Simulation summary

According to HSE06, HfPtS4 (#10) has a theoretical energy gap of 1.32 eV.